Simulation summary

Ti4As3 (I-43d) was studied in DFT (PBEsol), where its ΔEf equals -0.97 eV atom⁻¹.

ErMnAl intermetallic (#74) was studied in r2SCAN meta-GGA, where its ΔEf equals -0.40 eV atom⁻¹.

Mg4Rh3Ag intermetallic (#166) was studied in r2SCAN meta-GGA, where its ΔEf equals -0.44 eV atom⁻¹.

the rhodium germanide Rh3Ge (#140) was studied in r2SCAN meta-GGA, where its ΔEf equals -0.31 eV atom⁻¹.